First-principles data

Within PBEsol, the (10-10) surface of Hf3PtAl3Ge2 [P-62m] (5.9 Å film) is found to have a surface energy per unit area of 1.53 J m⁻².
The (100) surface of Ti2Mo3 [C2/m] (6.3 Å film) was studied in PET-OMAD-S (machine-learned potential), where its surface energy per unit area equals 2.32 J m⁻².
A (101) slab of Cu2ZrF8 [I422, tetragonal] (14.1 Å slab) was studied in r2SCAN, where its surface energy per unit area equals 0.52 J m⁻².
Within HISS, a (110) slab of V4Cr5 [I4/mmm, tetragonal] (18.3 Å slab) (remark: doubtful: it includes the strain energy of another functional's geometry) is found to have a surface energy per unit area of 3.33 J m⁻².
The (001) surface of Sn3Sb2As [I4/mmm] (17.9 Å film) was studied in HSE12 (remark: doubtful: it includes the strain energy of another functional's geometry), where its surface energy per unit area equals 0.27 J m⁻².
Within HSE06, the (100) surface of W3Mo [P4/nmm] (6.3 Å film) (remark: doubtful: it includes the strain energy of another functional's geometry) is found to have a surface energy per unit area of 4.29 J m⁻².
Within HISS, a (001) slab of Ta11Ru [Immm, orthorhombic] (20.6 Å slab) (remark: doubtful: it includes the strain energy of another functional's geometry) is found to have a surface energy per unit area of 2.94 J m⁻².
Within r2SCAN, the (001) surface of Ag3Te2 [P-421m] (20.5 Å film) is found to have a surface energy per unit area of 0.26 J m⁻².
Within HSE06, a (010) slab of La6PAs5 [C2/m, monoclinic] (12.9 Å slab) (remark: doubtful: it includes the strain energy of another functional's geometry) is found to have a surface energy per unit area of 1.17 J m⁻².
The (101) surface of Ru4CuAl5 [P4/mmm] (11.8 Å film) was studied in PET-OMAD-S (machine-learned potential), where its surface energy per unit area equals 2.55 J m⁻².
A (10-10) slab of CdCN2 (cadmium cyanamide) [R-3m, rhombohedral] (6.1 Å slab) was studied in HSE06 (remark: doubtful: it includes the strain energy of another functional's geometry), where its surface energy per unit area equals 0.65 J m⁻².
Within PBEsol, a (110) slab of Cd2SPo [I-42d, tetragonal] (6.7 Å slab) is found to have a surface energy per unit area of 0.31 J m⁻².
Within HSE06, a (110) slab of GaSn2Sb [I-42d, tetragonal] (4.5 Å slab) (remark: doubtful: it includes the strain energy of another functional's geometry) is found to have a surface energy per unit area of 0.56 J m⁻².
A (11-20) slab of CeTi2O6 [P-31m, trigonal] (7.6 Å slab) was studied in HSE06, where its surface energy per unit area equals 1.08 J m⁻².
A (110) slab of TiNb2Mo [Fm-3m, cubic] (9.1 Å slab) was studied in r2SCAN, where its surface energy per unit area equals 2.25 J m⁻².
Within SOGGA, a (110) slab of RuRhZnSn [F-43m, cubic] (6.5 Å slab) (remark: doubtful: it includes the strain energy of another functional's geometry) is found to have a surface energy per unit area of 1.94 J m⁻².
Within EAM (force field), a (110) slab of Pt2NiAg [P4/mmm, tetragonal] (7.7 Å slab) is found to have a surface energy per unit area of 2.02 J m⁻².
A (110) slab of Ti2TaMo3 [P4mm, tetragonal] (8.9 Å slab) was studied in PBEsol, where its surface energy per unit area equals 2.51 J m⁻².
Within PBEsol, a (311) slab of Cu3Ge (copper germanide) [Pm-3m, cubic] (11.0 Å slab) is found to have a surface energy per unit area of 1.41 J m⁻².
A (110) slab of ordered LaIn0.5Ga0.5 [Fm-3m, cubic] (8.1 Å slab) was studied in HSE06 (remark: doubtful: it includes the strain energy of another functional's geometry), where its surface energy per unit area equals 0.92 J m⁻².
A (10-11) slab of Ti10Sn7 [P-31m, trigonal] (8.7 Å slab) was studied in PET-OMAD-S (machine-learned potential), where its surface energy per unit area equals 1.46 J m⁻².
A (0001) slab of Y2Pd6B [R-3m, rhombohedral] (9.3 Å slab) was studied in r2SCAN, where its surface energy per unit area equals 1.36 J m⁻².
A (11-20) slab of HfSnS2 [R-3m, rhombohedral] (13.9 Å slab) was studied in PBEsol, where its surface energy per unit area equals 0.75 J m⁻².
Within vdW-DF3-opt2, the (110) surface of WO2 [Fm-3m] (13.8 Å film) (remark: doubtful: it includes the strain energy of another functional's geometry) is found to have a surface energy per unit area of 1.08 J m⁻².